RuSn<sub>4</sub>Te<sub>2</sub> (space group No. 164) by PBEsol -> total magnetic moment per atom 0.0 μB/atom